DFT results

When the aqueous cleavage of the Y-O bond of Y(OH)F(H2O)-OY(OH)2(H2O) (a cluster model of Y2O3) by HCl (3 further explicit waters, etchant at 1 mol/L, its parts already together, a path on which the metal first binds the new group) is calculated with r2SCAN-D4/SMD//B3LYP-D4 (remark: this method missed its lab check; the metal has fewer neighbors than in many solids, so may react far more easily than its film; the metal may hold too few waters; ωB97M-V's barriers on metals are below measured ones; forms with a further bridge, which can be much lower, were left out), the Gibbs free energy barrier at 25 °C (largest rise from the reactants or any preceding minimum) is 41.7 kJ mol⁻¹ and the base-10 logarithm of the per-bond Eyring rate in s⁻¹ at 25 °C and a pre-associated etchant concentration of 1 mol L⁻¹ is 5.5.
We ran PBEsol on Ag at the Ru position (AgRu) in ruthenium aluminide in Pm-3m, cubic (remark: not checked against measurements) and found that its relative formation energy of Ag (most stable site = 0) under extreme Ru-rich conditions, at which a native defect forms at no energy cost is 0.00 eV, its relative formation energy of Ag (most stable site = 0) under extreme Al-rich conditions, at which a native defect forms at no energy cost is 0.00 eV and its formation energy above that of the most favorable Ag site, for chemical potentials at the middle of their allowed range is 0.00 eV.
When the dissociative attachment process e + SiBr3 → Br + SiBr2⁻ in the gas phase is calculated with CCSD(T)//ωB97X-D3(BJ) (remark: not checked against measurements), the 0 K thermochemical threshold energy is 0.65 eV.
When the (10-12)[1-210] symmetric tilt grain boundary in AlB2-type TiB2 is calculated with r2SCAN (remark: not checked against measurements), the separation work with plain, relaxed crystal surfaces as the final state is 4.15 J m⁻² and the work of separation of the perfect crystal along the grain boundary planes is 7.61 J m⁻².
We ran r2SCAN+rVV10 on the reaction Hf(en)* + 4 Cl* → Hf vacancy + HfCl4(en)(g) (en = ethylenediamine) at a top Hf atom (originally bonded to 4 O and 3 Cl) on chlorinated monoclinic HfO2(-111) surface at a Cl coverage of 9.2 nm⁻² (simulation cell with a 1.31 nm² cross-section parallel to the surface) (remark: not checked against measurements; includes the strain of a crowded layer; may include a rearrangement of the surface) and found that its E_des of the etch product is 1.77 eV.
We ran PBEsol + Landauer transport on Ag on the Al site at the Σ3 (112)[1-10] symmetric tilt grain boundary of CsCl-type NiAl (number of solute atoms per unit GB area = 4.98 nm⁻²) (remark: the same calculation in r2SCAN missed its lab check on pure metals' clean boundaries; the solute changed the boundary's structure; may not be converged) and found that its added area-specific resistance vs. the undoped boundary is 0.1 fΩ m², its resistance–area product (RA) is 0.381 fΩ m², its average electron reflection coefficient is 28.6 % and its G/A (Landauer) is 0.7500 ×10¹⁵ S/m².
When the reaction HfCl4 → HfCl3* + Cl* at a full inhibitor layer of trimethylamine (bound by NMe3 → C3H8N* + ½ H2; 3.4 per nm²) on bare (110) face of tungsten (cell footprint 1.48 nm²) is calculated with rev-vdW-DF2//r2SCAN+rVV10 (remark: not checked against measurements; the inhibitors move aside, over an unknown barrier), the ΔE_rxn (separated reactants → adsorbed products) is -0.79 eV.
We ran r2SCAN on an Al monovacancy (VAl) in Al3Ni intermetallic in Pnma, orthorhombic (remark: not checked against measurements) and found that its migration volume for diffusion along [100] is -0.4 Å3, its Vineyard attempt frequency along a is 12 THz and its magnitude of the imaginary frequency at the saddle point for migration along a is 3.1 THz.
We ran r2SCAN+rVV10//rev-vdW-DF2 on the (110) face of PdAl intermetallic in P213, cubic (outer planes as cut: AlPd/Pd/Pd/AlPd at depths of 0.0/0.7/1.0/1.7 Å) (remark: not checked against measurements) and found that its surface energy γ (at mid-range chemical potentials) is 2.2 J m⁻².
We ran binary-encounter-Bethe (BEB) theory on Hartree-Fock orbitals with an ωB97M-V threshold on gaseous AsCl2(NHMe) (name: dichloro(methylamino)arsine) (remark: not checked against measurements) and found that its maximum of the total ionization cross section σ_ion(E) for electron collisions is 14.6 Å² and its electron energy E_max at peak ionization cross section is 71 eV.
When the gas-phase dissociation PH2(NMe2) → PH2 + NMe2 is calculated with B2GP-PLYP-D3(BJ)//ωB97X-D3(BJ) (remark: not checked against measurements), the 0 K bond dissociation energy is 2.76 eV.
When Ru on a lattice site (RuGe) in diamond-cubic germanium is calculated with DD-RSH-CAM (remark: a further charge may be stable; this method missed its lab check), the highest stable charge state is 0.00 e and the lowest value of q among the stable charge states is -1 e.
We ran PBE0-D3(BJ)/SMD//B3LYP-D4 on the aqueous reaction HF + [Si(OH)3(OGa(OH)3)]⁻ → Si(OH)4 + [GaF(OH)3]⁻ (purely implicit solvation in pure water, undissociated molecules at 1 M) (remark: checked against only a few measurements; the continuum hydrates HF too weakly; continuum solvation is poor at so high a charge) and found that its ΔG_rxn at 25 °C is -31.8 kJ mol⁻¹.
We ran HSE06 (partly with r2SCAN force constants) + T-matrix and Boltzmann transport on a B interstitial (B(i)) in bixbyite indium(III) oxide (1×10²⁰ cm⁻³ of defects in the +3 charge state, neglecting phonon-carrier scattering) (remark: the same calculation in r2SCAN missed its lab check on dopants that give free carriers; the defect's scattering is probably a little low) and found that its κ_lat at room temperature with boundary scattering (L = 20 nm) is 3.08 W m-1 K-1, its κ_lat at room temperature with boundary scattering (L = 100 nm) is 4.62 W m-1 K-1 and its κ_lat at room temperature with boundary scattering (L = 1000 nm) is 7.40 W m-1 K-1.
When the gas-phase reaction NbBr4 → NbBr3 + Br is calculated with ωB97M-V//PBE0-D3(BJ) (remark: not checked against measurements), the ΔH_diss(298 K) of the bond is 321.0 kJ mol⁻¹, the reaction free energy at 298 K and 1 bar is 277 kJ mol⁻¹, the reaction free energy at 500 K and 1 bar is 246 kJ mol⁻¹ and the reaction free energy at 700 K and 1 bar is 215 kJ mol⁻¹.
We ran rev-vdW-DF2 on an ordered monolayer of the alkyne C20H38 (R-C≡CH → RCC* + ½ H2, R = octadecyl) on Au(111) (clean surface) (3.92 × 10¹⁴ molecules/cm², 2 per cell) (remark: this kind of calculation missed its lab check; without the herringbone reconstruction) and found that its monolayer height, measured from the uncoated surface's highest atom to the molecules' highest atom with H omitted is 17.4 Å.
When the polar Pca2₁ phase of HfO2 with 6.25 cat.% Dy and compensating vacancies on 1.56% of O sites (cell and ions relaxed to zero stress, single Hf30Dy2O63 SQS cell, single-domain state, 1 along the long axis, 3 along P measured from the fluorite phase) is calculated with HSE06 (remark: not checked against measurements), the piezoelectric modulus e33 is -1.23 C m⁻², the piezoelectric modulus e31 is -1.65 C m⁻², the piezoelectric modulus e32 is -1.36 C m⁻², the piezoelectric modulus e15 is -0.27 C m⁻² and the piezoelectric modulus e24 is 0.51 C m⁻².
When Sn-doped, O-deficient polar orthorhombic Pca2_1 Hf0.5Zr0.5O2 with Sn on 6.25% of cation sites and uncompensated vacancies on 1.56% of O sites (stress-free, Hf15Zr15Sn2O63 SQS supercell, one configuration) is calculated with PBEsol (remark: not checked against measurements), the mean static relative permittivity at constant strain is 24.7, the one third of the trace of the optical dielectric tensor is 5.44, the static dielectric constant along the long a axis at fixed strain is 21.6, the ε_22^S (static) is 26.4 and the ε_c at fixed strain (static, polar axis) is 26.1.
We ran r2SCAN on r2SCAN+rVV10 geometries on a C atom (bonded to 2 C; one of 2 alike) of gaseous 3-hexyne (isolated molecule) and found that its Bader atomic charge q(C) in the electronic ground state is -0.60 e and its Bader charge of C with the core hole (hole charge included) is -1.28 e.
We ran r2SCAN on an O atom (neighbours Ga at 1.89 Å (which has 5 O), Zn at 1.99 Å (4 O), Zn at 2.06 Å (4 O), Ga at 2.10 Å (5 O); 2.58 Å from the defect) at an O vacancy holding two H (charge +1; as two H on metals; the missing O was bonded to 2 In, 1 Ga and 1 Zn; nearest metals Ga at 2.1 Å, In at 2.2 Å, Zn at 2.3 Å, In at 2.5 Å and Zn at 3.2 Å) in InGaZnO4 in the amorphous phase (remark: a learned potential made the glass; the structure isn't a minimum in HSE06; this form is never the stable one in HSE06) and found that its ¹⁷O isotropic hfcc is -27.0 MHz, its principal ¹⁷O hyperfine coupling constant of smallest magnitude is -11.9 MHz, its ¹⁷O hyperfine principal value (intermediate in magnitude) is -12.0 MHz and its largest-magnitude ¹⁷O A-tensor principal component is -56.9 MHz.
We ran r2SCAN+rVV10 on the reaction Si-O + H2 → Si-H + H-O of one molecule with one Si-O bond in methyl-terminated OSG (SiCOH) with Me/Si ≈ 0.33 (Si30C10O55H30 cell) (at one 1.63 Å bond picked for a low product, with the attacked Si bonded to 3 O and 1 C, and the leaving O to 2 Si at an angle of 145° to the bond, at the transition state) (remark: the glass is a bond-switching model) and found that its attacked-Si Bader charge is 3.07 e, its atoms-in-molecules (AIM) net charge of the leaving oxygen is -1.51 e, its Bader effective charge of the attacking H atom from the molecule is -0.61 e and its Bader charge q(H) of the transferred atom is 0.55 e.
We ran transition-state theory on optB88-vdW//r2SCAN+rVV10 on the reaction O-H* + HfCp2Me2 → O-Hf(C5H5)Me2* + CpH (HfCp2Me2 = bis(cyclopentadienyl)dimethylhafnium) on β-phase Si3N4(0001) covered by 6.0 OH and 6.0 NH per nm² (A = 1.50 nm², P = 10 Pa) (remark: r2SCAN+rVV10 missed its lab check on sticking probabilities; the slab has a lower form; with estimated vibrations) and found that its log10 of the rate constant from the adsorbed state in s⁻¹ at 250 °C is -2.5.
We ran optB88-vdW//rev-vdW-DF2 on dissociation of adsorbed Al(CH3)2ClI into Al(CH3)2I* and Cl* on Al-terminated Al3Ti(110) (remark: the same calculation in rev-vdW-DF2 missed its lab check; a lower path, on which other bonds change too, may exist) and found that its E_a from the adsorbed reactant is 0.75 eV.
When the reaction CCHCH2CCCHCHC* → CHCCCH2CHC* + CHC* on Rh(211) is calculated with r2SCAN+rVV10//rev-vdW-DF2 (remark: the same calculation in rev-vdW-DF2 missed its lab check; the slab's lower magnetic state isn't used), the E_a from the adsorbed reactant is 1.35 eV.
We ran harmonic transition-state theory on optB88-vdW//rev-vdW-DF2 on the reaction Hf(N(CH3)2)(NH2)* → Hf(N(CH3)2)(NH)* + H* on Hf/N-terminated HfN(100) (remark: the same calculation in rev-vdW-DF2 missed its lab check on barriers; the program warned about an electronic state; the barrier may be too low, as DFT didn't follow the whole path) and found that its log10 of the forward rate coefficient in s⁻¹ at 200 °C is 5.3, its log10 of the forward rate coefficient in s⁻¹ at 300 °C is 6.6, its log10 of the forward rate coefficient in s⁻¹ at 400 °C is 7.6 and its log10 of the reverse rate constant in s⁻¹ at 300 °C, per site at unit coverages is 1.5.
We ran r2SCAN+rVV10 on a C atom (bonded to 3 H and Si; C-Si 1.86 Å; one of 5 alike) of intact adsorbed SiMe3(NHSiMe3) on Ir(111), with a quarter layer of O in fcc hollows (2×2) (coverage 0.98 per nm²) and found that its smallest bonded C–H distance is 1.09 Å, its d_max(C–H) is 1.10 Å and its height above the topmost non-hydrogen atom of the adsorbate-free surface is 2.9 Å.
When the 10 O atoms (those within 4 Å of the defect) at interstitial H (charge -1; as H on metal; nearest metals Zn at 1.6 Å, Zn at 1.9 Å, Zn at 2.6 Å, Ga at 2.8 Å and Zn at 3.2 Å) in amorphous 1:1:2 indium-gallium-zinc oxide is calculated with r2SCAN (remark: not checked against measurements; a learned potential made the glass; usually not the lowest form at this charge; without the cell's charged background, about 0.2 eV higher per unit of positive charge), the average initial-state O 1s core-level binding energy shift relative to the same atoms in the defect-free structure is -0.10 eV.
We ran a collision-limit estimate on ωB97M(2)//PBE0-D3(BJ) with Lindemann falloff on the gas-phase reaction MoO2Br2 → MoOBr2 + O (remark: not checked against measurements) and found that its log10 of the upper limit to the rate constant in s⁻¹ at 300 °C in 100 Pa of N2 is -37.6.
When the gas-phase dissociative ionization e⁻ + MgMeCl → MgCl + CH3⁺ + 2 e⁻ is calculated with B2GP-PLYP-D3(BJ)//ωB97X-D3(BJ) (remark: not checked against measurements), the 0 K thermochemical threshold energy is 12.41 eV.
We ran rev-vdW-DF2 on MoOI4 on Si-terminated Mo5Si3(110) (remark: this method missed its lab check on binding energies; some starts fell apart, so it may be short-lived) and found that its harmonic Gibbs free energy of adsorption at 10 Pa and 200 °C is -3.03 eV, its harmonic Gibbs free energy of adsorption at 10 Pa and 300 °C is -2.72 eV and its harmonic Gibbs free energy of adsorption at 10 Pa and 400 °C is -2.42 eV.
When C on Ge's site in cristobalite-like GeSe2 in I-42d is calculated with r2SCAN+rVV10 with HSE06 band edges (remark: the carriers may be the host's own), the charge-state transition level (0/-2) referenced to the VBM is 2.03 eV and the charge-state transition level (0/-2) under the CBM is 0.35 eV.
When As at the Ga position (AsGa) in 3C-gallium phosphide (1×10²⁰ cm⁻³ of defects in the +2 charge state, neglecting phonon-carrier scattering) is calculated with r2SCAN + T-matrix and Boltzmann transport (remark: this method missed its lab check on dopants that give free carriers), the κ_lat at room temperature with the defects modeled as pure mass disorder is 103 W m-1 K-1.